## a-In–Ga–Zn–O with cation ratio In:Ga:Zn = 1:2:1, Zn atom (bonded to 4 O; 3.27 Å from the defect) at an O vacancy (charge 0; the missing O was bonded to 1 In and 2 Ga; nearest metals Ga at 1.5 Å, Ga at 1.6 Å, In at 2.3 Å, Zn at 2.9 Å and Zn at 2.9 Å)
HSE06 on r2SCAN geometries results
remark: such values missed their lab check; a learned potential made the glass
⁶⁷Zn quadrupolar coupling constant C_Q: 24.6 MHz

## In-Zn-O in the amorphous phase (In:Zn at. ratio 1:5), Zn atom (neighbours O at 1.97, 2.01 and 2.03 Å; H at 1.67 Å; nearest metal Zn at 2.67 Å; 1.67 Å from the defect) at an O vacancy holding one H (charge +1; as H on metal; the missing O was bonded to 4 Zn; nearest metals Zn at 1.9 Å, Zn at 2.0 Å, Zn at 2.2 Å, Zn at 2.3 Å and Zn at 2.7 Å)
LAK on r2SCAN geometries results
remark: such values missed their lab check; a learned potential made the glass
⁶⁷Zn quadrupolar coupling constant C_Q: 11.5 MHz
asymmetry parameter of the nuclear quadrupole interaction: 0.51

## In-Zn-O in the amorphous phase (In:Zn at. ratio 2:1), Zn atom (neighbours O at 1.84, 1.88 and 1.92 Å; nearest metal Zn at 2.71 Å; 2.68 Å from the defect) at an O vacancy (charge +2; the missing O was bonded to 1 In and 3 Zn; nearest metals Zn at 1.8 Å, Zn at 2.0 Å, In at 2.7 Å, Zn at 2.7 Å and In at 3.3 Å)
r2SCAN results
remark: such values missed their lab check; a learned potential made the glass
⁶⁷Zn quadrupolar coupling constant C_Q: 52.9 MHz
asymmetry parameter of the nuclear quadrupole interaction: 0.38

## Ga-Zn-O in the amorphous phase (Ga:Zn at. ratio 1:5), Zn atom (bonded to 4 O; 3.01 Å from the defect) at an O vacancy (charge +2; the missing O was bonded to 1 Ga and 3 Zn; nearest metals Zn at 2.0 Å, Zn at 2.4 Å, Zn at 2.6 Å, Ga at 2.6 Å and Zn at 3.0 Å)
LAK on r2SCAN geometries results
remark: such values missed their lab check; a learned potential made the glass
⁶⁷Zn quadrupolar coupling constant C_Q: -24.4 MHz